First-principles data

We ran DFT-r2SCAN on copper scandium aluminum oxide (Cu₂ScAlO₄) (P3̄m1, trigonal) (1 + 1 superlattice) and found that its calculated band gap is 2.3 eV.
We ran DFT-HSE06 on a sheet of tungsten sulfide (WS₂) and found that its calculated band gap is 2.4 eV.
We ran PBE+D3(BJ) on Mo₂TeSSe₂ (R3m, rhombohedral) (2 + 2 superlattice) and found that its atomic volume is 20 Å3/atom.
When GeSi₃ (P3m1, trigonal) is calculated with DFT-HSE06, the calculated band gap is 1.0 eV.
When MnFe2Co (P-6m2) is calculated with PET-OMat-S (machine-learned potential), the compression modulus is 198 GPa.
We ran DFT (LDA) on a sheet of platinum selenide (PtSe₂) (two layers, parallel, Se over Pt) and found that its electron affinity (EA) is 4.7 eV.
We ran GW (G0W0@PBE) on magnesium cadmium zinc oxide (MgCdZn₂O₄) (P4/mmm, tetragonal) (1 + 1 superlattice) and found that its calculated band gap is 1.4 eV.
When Ga₂SbAs (Pmm2, orthorhombic) (3 + 3 superlattice) is calculated with DFT-PBEsol, the mean nearest-neighbour (NN) distance of arsenic for a coordination number of 4 is 2.486 Å.